First-principles data

With DFT-r2SCAN, we obtain for Cs2K2Cd3O5 (P-1) an electron density of states mass of 0.36 m_e, an effective density of conduction states at 300 K of 5.4e+18 per cm³, a distance to the next conduction band of 1.93 eV, a hole mass of 4.6 m_e, a hole density of states mass of 6.3 m_e and an effective density of valence states at 300 K of 4e+20 per cm³.
With r2SCAN+rVV10, we obtain for Na$_{2}$CuMgBr$_{5}$ (Cmc2$_{1}$) an electron density of states mass of 0.30 m_e, an effective density of conduction states at 300 K of 4e+18 per cm³, a distance to the next conduction band of 1.21 eV, a hole mass of 3.5 m_e, a hole density of states mass of 4.7 m_e and an effective density of valence states at 300 K of 2.5e+20 per cm³.
Calculations on Fr$_{2}$UO$_{2}$S$_{2}$ (C2/m) with r2SCAN+rVV10 yield an electron density of states mass of 22 m_e, an effective density of conduction states at 300 K of 2.6e+21 per cm³, a distance to the next conduction band of 0.00 eV, a hole mass of 3.0 m_e, a hole density of states mass of 4.9 m_e and an effective density of valence states at 300 K of 2.7e+20 per cm³.
As measured, CdAs2 (I4122) has a hole mass of 0.346 m_e (tetragonal, single crystal, transverse, cyclotron resonance). Calculations on cadmium diarsenide (I4$_{1}$22) with r2SCAN+rVV10 yield an electron density of states mass of 0.29 m_e, an effective density of conduction states at 300 K of 4e+18 per cm³, a distance to the next conduction band of 1.91 eV, a hole mass of 0.44 m_e, a hole density of states mass of 0.45 m_e and an effective density of valence states at 300 K of 7.5e+18 per cm³.
With r2SCAN+U, we obtain for Fe$_{4}$OF$_{7}$ (Cm) an electron density of states mass of 18 m_e, an effective density of conduction states at 300 K of 1.9e+21 per cm³, a distance to the next conduction band of its spin of 0.07 eV, a distance to the conduction bottom of the other spin of 1.80 eV, a hole mass of 45 m_e and a hole density of states mass of 16 m_e.
Calculations on C10H16AgF6N4P (C2/c) with r2SCAN+rVV10 yield an electron density of states mass of 3.6 m_e, an effective density of conduction states at 300 K of 1.7e+20 per cm³, a distance to the next conduction band of 1.35 eV, a hole mass of 1.2 m_e, a hole density of states mass of 3.7 m_e and an effective density of valence states at 300 K of 1.8e+20 per cm³.
Calculations on RhSbO$_{4}$ (Imma) with DFT-r2SCAN yield an electron density of states mass of 0.84 m_e, an effective density of conduction states at 300 K of 1.9e+19 per cm³, a distance to the next conduction band of 0.59 eV, a hole mass of 4.4 m_e, a hole density of states mass of 15 m_e and an effective density of valence states at 300 K of 1.5e+21 per cm³.
Calculations on RbLiMoCl$_{6}$ (C2) with r2SCAN+U+rVV10 yield an electron density of states mass of 9.7 m_e, an effective density of conduction states at 300 K of 7.5e+20 per cm³, a distance to the next conduction band of its spin of 2.20 eV, a distance to the conduction bottom of the other spin of 1.18 eV, a hole mass of 5.2 m_e and a hole density of states mass of 3.0 m_e.
With r2SCAN+rVV10, we obtain for TlSrTaS$_{4}$ (P2$_{1}$/m) an electron density of states mass of 1.4 m_e, an effective density of conduction states at 300 K of 4.3e+19 per cm³, a distance to the next conduction band of 0.20 eV, a hole mass of 1.3 m_e, a hole density of states mass of 3.5 m_e and an effective density of valence states at 300 K of 1.6e+20 per cm³.
Calculations on NiTeS (Pmn2$_{1}$) with DFT-r2SCAN yield an electron density of states mass of 2.6 m_e, an effective density of conduction states at 300 K of 1.1e+20 per cm³, a distance to the next conduction band of its spin of 0.05 eV, a hole mass of 0.60 m_e, a hole density of states mass of 0.92 m_e and an effective density of valence states at 300 K of 2.2e+19 per cm³.
With r2SCAN+rVV10, we obtain for Tl6In3Br14 (P3) an electron density of states mass of 7.5 m_e, an effective density of conduction states at 300 K of 5.1e+20 per cm³, a distance to the next conduction band of its spin of 0.70 eV, a hole mass of 27 m_e, a hole density of states mass of 8.1 m_e and an effective density of valence states at 300 K of 5.7e+20 per cm³.
With r2SCAN+rVV10, we obtain for C$_{3}$H$_{3}$Cu$_{3}$I$_{3}$N$_{3}$ (Pnma) an electron density of states mass of 6.0 m_e, an effective density of conduction states at 300 K of 3.7e+20 per cm³, a distance to the next conduction band of 0.00 eV, a hole mass of 3.3 m_e, a hole density of states mass of 4.6 m_e and an effective density of valence states at 300 K of 2.5e+20 per cm³.